Calculated properties

optB88-vdW//rev-vdW-DF2 run on overlayer of NH on Si-terminated NiSi2(111), 1.15 nm² surface supercell (remark: not checked against measurements; the surface itself rearranges; at best metastable in rev-vdW-DF2; lies above a mixture of thinner and denser layers in rev-vdW-DF2) finished: average formation energy per adsorbed species at 11.3 per square nanometre, relative to NH3 and H2 in the gas phase = 0.11 eV
PBE0-D3(BJ)//ωB97X-D3(BJ) run on gas-phase dissociative ionization e⁻ + AlMe(NHMe) → AlMe + NHMe⁺ (rearranged) + 2 e⁻ (remark: not checked against measurements) finished: reaction threshold energy from thermochemistry at 0 K = 8.78 eV
transition-state theory on ωB97M-V//PBE0-D3(BJ) run on gas-phase reaction Pb(OEt)2 → PbH(OEt) + MeCHO (remark: not checked against measurements; the saddle lies below the separated products) finished: lg(k∞/s⁻¹) at T = 200 °C = 1.2, lg(k∞/s⁻¹) at T = 300 °C = 3.4, lg(k∞/s⁻¹) at T = 400 °C = 4.9
ωB97M-V//r²SCAN+rVV10 run on Si0.5Ge0.5(100)-(2×1), with one H on each dimer atom, etch step (*Ge)2(*SiH)GeH + HF(g) + H2O(g) → (*Ge)2(*SiH)GeF + H2(g) + H2O(g) (HF replacing H, with H2O as the proton's relay), 1.22 nm² cell (remark: not checked against measurements; one random arrangement of the alloy) finished: combined adsorption energy of the two reactant molecules before reaction (negative = exothermic) = -0.74 eV, energy of reaction between the separated reactants and the separated products = -0.27 eV, energy of reaction from the isolated reactants to the adsorbed products, without desorption = -0.81 eV, co-desorption energy of the two gaseous products = 0.54 eV
r²SCAN+rVV10 run on perovskite (SrTiO3)_4 containing 1 Sr-site La and 1 Ti-site Al, lowest-energy configuration found, (001) film coherently strained to SrVO3, space group P2 (remark: not checked against measurements; for one orientation of the dopants) finished: fraction of O character at the top of the valence band = 0.97, Ti character of the CBM = 0.96
transition-state theory on HSE06-D3(BJ)//r²SCAN+rVV10 run on amorphous SiO2 surface with an OH density of 4.1 nm⁻², reaction OH* + phenol → OPh* + H2O, in-plane cell area 1.45 nm², pressure of the gas 10 Pa (remark: not checked against measurements; one patch of a glass that a learned potential made; the slab has a lower form) finished: Arrhenius activation energy for product desorption into the gas phase at 250 °C = 0.44 eV, common logarithm of k_des in s⁻¹ for the volatile product at 250 °C = 11.4
DD-PBE0 run on O-site vacancy in amorphous quaternary In–Ga–Zn–O, In:Ga:Zn = 2:1:3, averaged over samples, Fermi level at EC, chemical potential from ½O2 (remark: a learned potential made the glass; not checked against measurements) finished: site-minimum formation energy, charge +2 = 2.27 eV, site-minimum formation energy, charge 0 = 2.51 eV
rev-vdW-DF2 run on Al(CH3)BrCl(ads) → AlBrCl(ads) + CH3(ads) on Al3Ti(110) with Al termination (remark: this method missed its lab check) finished: forward activation barrier from the adsorbed reactant = 0.34 eV, transition-state energy referenced to the vapor-phase reactant = -1.48 eV
ωB97M-V/SMD//B3LYP-D4 run on second intermediate in the aqueous cleavage of the B-O bond of B(OH)2-OSi(OH)3 (a cluster model of borosilicate glass) by acetic acid, 3 further explicit waters, etchant at 1 mol/L, associative path; at this point: adduct finished: WBI of the B–O bond to the leaving group = 0.57, intrinsic atomic orbital (IAO) charge on the B center = 0.89 e, intrinsic atomic orbital (IAO) charge of the departing oxygen = -0.79 e
scalar-relativistic MP2 run on pair of neutral Mg and Sc atoms in vacuum, b = 0 trajectory on the lowest electronic state found, as a function of relative translational energy (remark: not checked against measurements) finished: minimum internuclear distance at a collision energy of 3 eV = 2.039 Å, minimum internuclear distance at a collision energy of 10 eV = 1.558 Å, minimum internuclear distance at a collision energy of 30 eV = 1.230 Å, minimum internuclear distance at a collision energy of 300 eV = 0.628 Å, minimum internuclear distance at a collision energy of 1000 eV = 0.4187 Å, minimum internuclear distance at a collision energy of 3000 eV = 0.2596 Å
detailed balance with unit sticking on optB88-vdW//rev-vdW-DF2 run on AlH3 adsorbed on Ni(111) (remark: the same calculation in rev-vdW-DF2 missed its lab check on binding energies) finished: lg(k_des/s⁻¹) at T = 200 °C = -8.0, lg(k_des/s⁻¹) at T = 300 °C = -3.8, lg(k_des/s⁻¹) at T = 400 °C = -0.8
rev-vdW-DF2 run on subsurface interstitial F under the Si-terminated CoSi2(111) surface, 2.0 F atoms/nm², most stable site up to 2.58 Å deep finished: frozen-host frequency of the lowest-lying of the three vibrational modes of the fluorine atom = 160 1/cm, wavenumber ν̃ of the second highest of three localised fluorine vibrations in a static lattice = 328 1/cm, F vibrational frequency (highest of three modes, frozen lattice) = 482 1/cm